DFT results

HSE06-D3(BJ)//r2SCAN+rVV10 predicts that the etch step (*Ge)Ge(OH)3 + H2O(g) + NH3(g) → *GeH + Ge(OH)4(g) + NH3(g) (H2O breaking the last Ge-Ge back bond, with NH3 as the proton's relay; once the site has reacted with 2 H2O) on Ge(111), with one H on each top Ge atom (1.25 nm² cell) (remark: its k-points omit Γ, so the gap may be too wide) has a theoretical gap of the thin slab with its surface states (before the step) of 1.86 eV, a highest occupied level of the slab (before the step, relative to vacuum) of -4.91 eV and a lowest unoccupied level of the slab (before the step, relative to vacuum) of -3.05 eV.
HSE06-D3(BJ)//r2SCAN+rVV10 gives the reaction O-Si(OMe)3* + H2O → O-Si(OH)(OMe)2* + MeOH (co-reactant's ligand exchange; following O-H* + Si(OMe)4 → O-Si(OMe)3* + MeOH; the grafted Si is bonded to one O of the surface) on OH-terminated α-cristobalite SiO2(101) with 4.9 OH nm⁻² as single silanols (cell area 1.63 nm²) a theoretical gap of the thin slab with its surface states (before the step) of 7.29 eV, a highest occupied level of the slab (before the step, relative to vacuum) of -8.21 eV, a lowest unoccupied level of the slab (before the step, relative to vacuum) of -0.92 eV, a theoretical gap of the thin slab with its surface states (after the step, with any gaseous product gone) of 7.28 eV, a highest occupied level of the slab (after the step, with any gaseous product gone, relative to vacuum) of -8.40 eV and a lowest unoccupied level of the slab (after the step, with any gaseous product gone, relative to vacuum) of -1.12 eV.
HSE06-D3(BJ)//r2SCAN+rVV10 predicts that the etch step (*N)(*O)2Si(NH2) + HCl(g) → (*N)(*O)SiCl(NH2) + *OH (HCl breaking the Si-O back bond) on non-crystalline Si2N2O with functional groups at areal densities of 1.7 nm⁻² (NH2), 3.4 nm⁻² (OH) and 3.4 nm⁻² (NH) (Si site with initial bond lengths Si-O 1.63, 1.64 Å and Si-N 1.71, 1.72 Å, breaking the 1.63 Å bond, 1.18 nm² cell) (remark: its edge-sharing tetrahedra may be unusually reactive; one patch of a glass that a learned potential made; one site of one small amorphous model; the surface is metastable, as it has a lower form) has a theoretical gap of the thin slab with its surface states (with the products adsorbed) of 5.31 eV.
HSE06-D3(BJ)//r2SCAN+rVV10 gives the etch step (*Si)SiI3 + HI(g) → *SiH + SiI4(g) (HI breaking the last Si-Si back bond; once the site has reacted with 2 HI) on (111) surface of silicon with every outermost atom terminated by a single hydrogen atom (cell area 1.15 nm²) (remark: its k-points omit Γ, so the gap may be too wide) a theoretical gap of the thin slab with its surface states (before the step) of 1.83 eV, a highest occupied level of the slab (before the step, relative to vacuum) of -5.66 eV and a lowest unoccupied level of the slab (before the step, relative to vacuum) of -3.83 eV.